## rhombohedral CuAl [R-3m]
N12 results
electronic DOS in a window of about ±0.2 eV centered on the Fermi energy: 0.300 states/eV per atom
average v_F: 9.605 10⁵ m/s
ΔE relative to Cmcm: 51.36 meV/atom

## HfSn2S6 [P-31m]
r2SCAN+rVV10 results
computed bandgap energy: 0.95 eV

## MoCr2AlC2 [P63/mmc]
PET-OMat-S (machine-learned potential) results
polycrystalline shear modulus in the Voigt-Reuss-Hill approximation: 98.77 GPa
Hill-averaged Young's modulus: 249.9 GPa
elastic stiffness coefficient c11: 326.9 GPa
elastic stiffness coefficient c12: 94.17 GPa
elastic stiffness coefficient c13: 120.1 GPa
elastic stiffness coefficient c33: 275.5 GPa

## tetragonal ScZnIn2 [P4/mmm]
MACE-MPA-0 (machine-learned potential) results
average volume per atom: 20.9 Å³/atom

## hexagonal Y3Zn2In3 [P-62m]
WC results
electronic DOS in a window of about ±0.2 eV centered on the Fermi energy: 0.612 states/eV per atom

## orthorhombic MgP2 [Cmce]
r²SCAN results
bulk modulus B: 69 GPa

## trigonal Fe5Ge [P-3m1]
DFT-LDA results
magnetic moment per atom: 1.69 Bohr magnetons per atom

## cubic SrCaY4O8 [F-43m], -2.4% equibiaxial strain in (001), other strain components zero
GGA-PBEsol results
CBM effective mass: 0.68 m_0

## rhombohedral YSc2In2N5 [R3m]
r²SCAN results
lattice constant a: 3.300 Å
c lattice constant: 39.99 Å
mass per unit volume: 6.318 g/cm³
average nearest-neighbor distance: 2.309 Å

## C14H4Cl6N4 [P-1]
rVV10 results
ΔH_f: -0.08 eV per atom

## PbIn2SnO6 [R-3]
SevenNet-0 (machine-learned potential) results
average volume per atom: 16.4 Å³/atom

## trigonal CaK2Se2 [P-3m1], (10-10) in-plane biaxial strain of -0.8%
RS-DDH results
computed direct band gap: 3.586 eV